Within r²SCAN, CrB-type vanadium monoboride (under uniaxial strain of -0.8% in the [010] direction) is found to have a lowest optical-branch frequency at the BZ center (negative for an imaginary mode) of 284.4 1/cm.
BaBi₂O₄ in C2/m, #12 (6 GPa) was studied in HSE06+D3(BJ), where its calculated smallest valence-to-conduction band gap at the same k-point equals 3.504 eV.